## cyclo[CH<sub>2</sub>CH<sub>2</sub>CH<sub>2</sub>CHCH<sub>2</sub>CH<sub>2</sub>CHCH]* → cod* + H* on Ru(0001), cod: 1,5-cyclooctadiene
optB88-vdW//rev-vdW-DF2 results
remark: not checked against measurements
energy change of the surface reaction, each species adsorbed on its own: -0.19 eV